Calculated properties

At the r²SCAN-D4/SMD//B3LYP-D4 level, the aqueous cleavage of the Si-Si bond of Si(SiH3)3-SiH3 (a cluster model of silicon) by HF with H3O⁺ (3 further explicit waters, etchant at 1 mol/L, its parts already together, an alternative to the lowest path found, dissociative path) (remark: this method missed its lab check) shows a Gibbs energy barrier at 25 °C (largest rise from the reactants or any minimum reached first) of 184.4 kJ/mol. At the r²SCAN+rVV10 level, the band of the Si-O stretch of OH bonded to In and Si (mixed with the motion of the slab's own bonds; one mode per cell) at the reacting site before the step In-O-H* + HfCl4 → In-O-HfCl3* + HCl (earlier: InMe3 binds at O-H and loses Me as CH4, then H2O replaces the grafted group's Me with OH, releasing CH4 (twice)) on OH-terminated α-cristobalite SiO2(101) with 4.9 single Si-OH groups per nm² (1.6 nm² cell) shows a mean length of the stretching bonds of 1.679 Å, a Cartesian force constant between the bond's two atoms (along the bond) of 18.8 eV/Å² and a share of the named motion in the band of 60 %. According to LC-ωPBE-D3(BJ)/SMD//B3LYP-D4, the aqueous cleavage of the Si-O bond of Si(NH2)(OH)2-OSiH3 (a cluster model of silicon oxynitride) by HO2⁻ (keeping its O-O bond) (3 further explicit waters, etchant at 1 mol/L, an alternative to the lowest path found, associative path) (remark: this method missed its lab check) has a Gibbs energy barrier at 25 °C (largest rise from the reactants or any minimum reached first) of 54.4 kJ/mol. At the HSE06 level, Si-site P complexed with H in the vicinity of the Si(001)–Al2O3 interface (3.2 Å into the Si from interface 1, the upper (001) face of Si against Al2O3) (remark: one site in one model; shallow levels aren't counted; the passivant doesn't stay bonded at the defect) shows a stable charge with the Fermi level at the VBM of Si of 2 e and a stable charge with the Fermi level at the CBM of Si of 0.00 e. According to r2SCAN, Pd diffusion by exchange with a vacancy in ruthenium monoaluminide [Pm-3m, No. 221] (starting from Pd on Al's site and a vacancy of Al, whose lowest pair has Pd moved to Ru's site) (remark: this method missed its lab check; a structure wasn't relaxed in its final electronic state; a lower, disordered structure isn't counted; an upper bound; the vacancy wasn't relaxed in its final electronic state) has an activation energy of diffusion at a fixed vacancy concentration of 2.84 eV. At the r2SCAN level, V_O defect in the interface region of Al2O3 on GaN(0001) (1.1 Å into the amorphous Al2O3 from interface 2, the N face, (000-1), of GaN against Al2O3, total charge +2, reaction: among the atoms of H in the O vacancy + H on a nearby anion, a step that breaks N-H, Al-H, Al-O, Al-H and Al-O and forms N-Al, Al-H, Al-H and O-H) (remark: one path at one site in one model; not checked against measurements) shows a reaction energy (final less initial state) of -0.15 eV. According to HSE06 on r²SCAN geometries, an O atom (bonded to 3 Ga at 1.79 to 2.02 Å) in a-InGaZnO (In:Ga:Zn = 1:3:2) (defect-free, quenched sample 6) (remark: such values missed their lab check; a learned potential made the glass) has a quadrupole coupling C_Q of ¹⁷O of 6.57 MHz. According to LAK with a full core hole on r²SCAN geometries, an O atom (neighbours Ga at 1.84 Å (which has 4 O), Zn at 1.98 Å (4 O), Zn at 2.00 Å (4 O)) in gallium zinc oxide (amorphous, 1 Ga per 5 Zn) (defect-free, quenched sample 7, 1 eV broadening, energy scale calibrated to ZnO's measured peak) (remark: such values missed their lab check; a learned potential made the glass) has an onset of the O K-edge absorption (where the cross-section reaches 0.25 Mb) of 532.01 eV, a centroid of the O K-edge absorption (over 528 to 548 eV) of 538.52 eV, a peak energy of the O K-edge absorption (1st of 2 peaks) of 536.4 eV and a peak energy of the O K-edge absorption (2nd of 2 peaks) of 547.1 eV. According to r²SCAN with HSE06 band edges, Na on Nb's site in B-Nb2O5 [C2/c] (with the pure elements as reservoirs) (remark: not checked against measurements) has a formation energy with Fermi level in mid gap of 9.04 eV and a most stable charge with Fermi level in mid gap of -4 e. At the PBEsol level, interstitial Mn in cubic boron nitride (in the lowest form on its migration path) (remark: a rival form or path lies close; not checked against measurements) shows a relaxation volume (charge +2, Fermi level at the valence band top) of 14.9 Å³ and a relaxation volume (charge +2, Fermi level at the conduction band bottom) of 15.8 Å³. According to optB88-vdW//rev-vdW-DF2, the reaction Ti(N(CH3)2)2Cl2* → Ti(CH3NCH2)(N(CH3)2)Cl2* + H* on Si-terminated C54-TiSi2(111) precovered with 8.8 Cl per nm² (1.36 nm² cell) (remark: the same calculation in rev-vdW-DF2 missed its lab check on clean surfaces' barriers; the barrier may be too high, as the path starts above the reactants' lowest state; the surface itself rearranges; counts from the reactant's rearranged layer; the top may be too high, as its layer is in a higher form than the reactant's; the search may have missed a lower arrangement of the layer; may include a further rebuilding of the surface; it binds differently on the clean surface) has an energy of the transition state less that on the clean surface, both relative to the gas of 1.18 eV. According to HSE06 on r²SCAN geometries, a Zn atom (bonded to 4 O; 3.28 Å from the defect) at an O vacancy (charge +2; the missing O was bonded to 1 In and 3 Zn; nearest metals In at 1.9 Å, Zn at 2.2 Å, Zn at 2.6 Å, Zn at 3.0 Å and Zn at 3.3 Å) in amorphous In-Zn oxide (In:Zn = 1:1) (remark: such values missed their lab check; a learned potential made the glass; includes a lasting rearrangement of the glass) has a quadrupole coupling C_Q of ⁶⁷Zn of 17.0 MHz. According to HSE06 on r²SCAN geometries, an O atom (bonded to 4 In; 2.63 Å from the defect) at an O vacancy with one H 2.2 Å away (charge -1; as H on metal; the missing O was bonded to 4 In; the metals nearest to the vacant site are In at 1.8 Å, In at 2.0 Å, In at 2.4 Å, In at 2.6 Å and In at 3.7 Å) in a-InGaZnO (In:Ga:Zn = 3:1:1) (remark: such values missed their lab check; a learned potential made the glass; it may ionize in a larger cell; metals trap two of the electrons, and in HSE06 such forms are almost never as stable as charge +1) has a quadrupole coupling C_Q of ¹⁷O of 2.68 MHz. According to optB88-vdW//rev-vdW-DF2, Cl-precovered Ir(111) (7.8 Cl per nm²) with adsorbed NH3 (1.03 nm² cell) (remark: the same calculation in rev-vdW-DF2 missed its lab check on clean surfaces; the layer rearranges into a higher form than its reference, and a lower one may exist; the search may have missed a lower arrangement of the layer) has an adsorption energy (negative if bound) of -1.60 eV and a change in adsorption energy from the clean surface (positive if weaker) of -0.33 eV. At the optB88-vdW//rev-vdW-DF2 level, the reaction Ru(C2H5)Cp(CO)2* → Ru(C2H5)Cp(CO)* + CO* on Ru(0001) precovered with 10.1 O per nm² (1.59 nm² cell) (remark: the same calculation in rev-vdW-DF2 missed its lab check on clean surfaces' barriers) shows an activation barrier from the adsorbed reactant of 0.11 eV and an energy of the transition state less that on the clean surface, both relative to the gas of 1.48 eV. According to TASK, a V_O + NH complex near the a-HfO2/a-SiO2 interface (1.2 Å into the amorphous HfO2 from interface 1) (remark: one site in one model; a metastable level in HSE06; the passivant doesn't stay bonded at the defect; the defect moves or rebonds away from this site; includes a wider rearrangement of the stack; an unsure charge correction; its depth differs with its charge; the same calculation in HSE06 missed its lab check) has a transition level above valence band of amorphous HfO2 (+5/+4) of 1.95 eV. At the r2SCAN level, a Ga atom (bonded to 4 O; 3.55 Å from the defect) at an O vacancy holding one H (charge -1; as H on metal; the missing O was bonded to 3 Ga; nearest metals Ga at 1.8 Å, Ga at 1.8 Å, Ga at 2.6 Å, Ga at 3.4 Å and Ga at 3.5 Å) in indium gallium oxide (amorphous, 1 In per 5 Ga) (remark: not checked against measurements; a learned potential made the glass; metals trap two of the electrons, and in HSE06 such forms are almost never as stable as charge +1; includes a lasting rearrangement of the glass; without the cell's charged background, about 0.2 eV higher per unit of positive charge; with the core hole its sign may differ) shows an initial-state Ga 1s binding-energy shift (relative to its element's mean in the defect-free film) of 0.03 eV and an initial-state Ga 1s binding-energy shift (relative to the same atom without the defect) of 0.03 eV. According to r2SCAN, Rh2Si [Pnma, No. 62] (Co2Si-type structure, axes b < a < c, in tension along [100], other stresses relaxed) has a volume change (at 15% tensile strain) of 3.9 %, a volume change (at 17.5% tensile strain) of 4.7 %, a volume change (at 18.8% tensile strain) of 5.1 %, a volume change (at 20% tensile strain) of 5.6 % and a volume change (at 22.5% tensile strain) of 6.6 %. According to r²SCAN + T-matrix and Boltzmann transport, Se on N's site in β-Si3N4 [P63/m] (2c (on the threefold axis) N site, charge -1, no free-carrier scattering, 1e20 defects/cm³, averaged over directions) (remark: this method missed its lab check on dopants that give free carriers; the defect's scattering is probably a little low; may not be converged in the phonon mesh; this method makes the pure crystal's conductivity far too high) has a lattice thermal conductivity at 200 K of 104 W/(m K), a lattice thermal conductivity at 400 K of 59.2 W/(m K) and a lattice thermal conductivity at 600 K of 43.5 W/(m K). At the HSE06 level, a defect pair of the O vacancy and F on the O site in cubic yttrium(III) oxide [Ia-3, No. 206] (charge 0, spin 1/2, about C1 symmetry, nucleus: F with 4 Y at 2.33 to 2.58 Å, part of the defect, 2.58 Å from the atom with the most spin) shows a net spin on the atom (in its Voronoi cell) of 0.047 electrons, a net s spin on the atom (in its PAW sphere) of 0.001 electrons and a net p spin on the atom (in its PAW sphere) of 0.005 electrons. At the RPBE level, Nb interface diffusion at the Ru(0001) ∥ TiN(111) CSL interface (Ti termination) (matched at 16:13 surface cells, rotated by 13.9°, TiN strained by 0.3% and 0.3%) (remark: the same calculation in r2SCAN missed its lab check; an idealized interface) shows an activation energy including any defect formation (along [2-1-10]) of 3.93 eV, an activation energy including any defect formation (along [01-10]) of 3.93 eV, an activation energy in the easiest direction minus the bulk's of -0.79 eV and an activation energy in the easiest direction minus the bulk's, plus the segregation energy of -0.95 eV. At the binary-encounter-Bethe (BEB) theory on Hartree-Fock orbitals with an ωB97M-V threshold level, gaseous GeMe3(OMe) (name: methoxytrimethylgermane) (remark: this method missed its lab check) shows a peak total electron-impact ionization cross section of 16.2 Å². At the r2SCAN level, the Si-terminated fluorite CoSi2(111) / 4 atomic planes of hcp Ti(0001) / Si-terminated fluorite CoSi2(111) junction (listed from the bottom up, matched at 7:12:7 surface cells, strained by up to 1.5%, each crystal's close-packed rows turned from the last one's by 11° then 11°, the two leads aligned) (remark: an idealized interface; a layer is distorted or partly rebuilt) shows an interlayer spacing (between the lower CoSi2 and the Ti) of 1.90 Å, a shortest Si-Ti distance (between the lower CoSi2 and the Ti) of 2.51 Å and a shortest Co-Ti distance (between the lower CoSi2 and the Ti) of 2.68 Å. According to r2SCAN, an O atom (bonded to 2 In, 1 Ga and 1 Zn; to 1 In, 1 Ga and 1 Zn without the defect; 3.01 Å from the defect) at an O vacancy holding one H (charge -1; as H on metal; the missing O was bonded to 1 In, 1 Ga and 2 Zn; nearest metals Zn at 1.8 Å, Zn at 1.9 Å, Ga at 2.1 Å, In at 2.4 Å and In at 3.4 Å) in a-InGaZnO (In:Ga:Zn = 2:3:1) (remark: such values missed their lab check; a learned potential made the glass; metals trap two of the electrons, and in HSE06 such forms are almost never as stable as charge +1; the sign means little, as η is near 1) has a quadrupole coupling C_Q of ¹⁷O of 3.59 MHz and a field-gradient asymmetry η of 0.92. At the binary-encounter-Bethe (BEB) theory on G0W0 levels//ωB97X-D3(BJ) level, gaseous Mo(PhEt)(CO)2 (name: dicarbonyl(ethylbenzene)molybdenum) (remark: not checked against measurements) shows a total electron-impact ionization cross section at 8 eV of 0.779 Å², a total electron-impact ionization cross section at 10 eV of 2.27 Å², a total electron-impact ionization cross section at 12 eV of 3.88 Å², a total electron-impact ionization cross section at 15 eV of 7.13 Å², a total electron-impact ionization cross section at 20 eV of 14.0 Å² and a total electron-impact ionization cross section at 30 eV of 23.9 Å². At the BEEF-vdW on rescaled rev-vdW-DF2 geometries level, hydrogen incorporated substitutionally at one site in the highest atomic plane of the stepped rhodium (211) surface (H sits at the side of the vacancy, whose formation is included) (remark: the same calculation in rev-vdW-DF2 missed its lab check on pure metals) shows a substitution energy (H taken from gaseous ½ H2, Rh returned to solid Rh) of -0.04 eV and a segregation energy (from the like site 4.5 Å deep, negative if this site is favored) of -1.92 eV. According to G0W0@ωB97X-D3(BJ)//ωB97X-D3(BJ), gaseous B(vinyl)2 (name: divinylboron) (remark: not checked against measurements) has a binding energy of occupied level 1 (counted from the highest, with levels of like energy grouped) of 6.5 eV, a binding energy of occupied level 2 (counted from the highest, with levels of like energy grouped) of 9.8 eV, a binding energy of occupied level 3 (counted from the highest, with levels of like energy grouped) of 10.3 eV, a binding energy of occupied level 4 (counted from the highest, with levels of like energy grouped) of 10.9 eV, a binding energy of occupied level 5 (counted from the highest, with levels of like energy grouped) of 11.4 eV and a binding energy of occupied level 6 (counted from the highest, with levels of like energy grouped) of 12.5 eV. According to RPBE at r²SCAN's lattice, a defect pair of interstitial H and Ti on the Mg site in magnesia [Fm-3m, No. 225] (charge +1, C3v symmetry) has a bond length H-Ti (at the defect) of 1.567 Å. According to PBEsol, antipolar Pbca-HfO2 with 6.25% of the host cations replaced by yttrium and 6.25% by niobium (clamped to the polar phase's (001) plane at -2% biaxial strain, in its own lowest orientation, one quasi-random Hf28Y2Nb2O64 cell) (remark: not checked against measurements) has a shortest edge of the pseudocubic cell of 4.929 Å, a middle edge of the pseudocubic cell of 5.131 Å and a longest edge of the pseudocubic cell of 5.229 Å. According to rev-vdW-DF2//r²SCAN+rVV10, the reaction Sn* + 4 F* + Htfac(g) → Sn vacancy + SnF3(tfac)(g) + HF(g) (tfac = trifluoroacetylacetonate) at a top Sn atom (originally bonded to 5 O and 1 F) on fluorinated rutile SnO2(110), with 9.3 F per nm² (1.29 nm² cell) (remark: r2SCAN+rVV10 missed its lab check on which materials etch; sensitive to the slab's thickness) has an overall reaction energy per atom removed of 4.50 eV. At the HSE06 level, C on O's site next to N on O's site in HfZrO4 [Pc] (polar orthorhombic phase, Hf and Zr in alternate (001) planes, charge 0, spin 1/2, on the O site with 2 Hf and 2 Zr at a mean 2.19 Å and the O site with 2 Hf and 2 Zr at a mean 2.19 Å, about C1 symmetry, nucleus: Hf with 6 O at 2.02 to 2.22 Å and 1 N at 2.41 Å, 3.63 Å from the atom with the most spin) shows a net spin on the atom (in its Voronoi cell) of 0.024 electrons, a net s spin on the atom (in its PAW sphere) of 0.001 electrons, a net p spin on the atom (in its PAW sphere) of 0.001 electrons and a net d spin on the atom (in its PAW sphere) of 0.017 electrons. According to r²SCAN+rVV10, the reaction H2(g) + Cl* → H* + HCl(g) (exchange with a surface group; the molecule's H atom bonds to the surface group's Cl atom, and the rest of the molecule stays on the surface) at a surface In atom on otherwise clean InAs(110) surface (a neighbouring As bears H, 1.57 nm² cell) (remark: not checked against measurements; a lower path may exist) has an activation barrier (from the adsorbed state) of 1.68 eV, a transition-state energy (relative to the separated reactants) of 1.57 eV and a reverse barrier (from the adsorbed products) of 0.52 eV.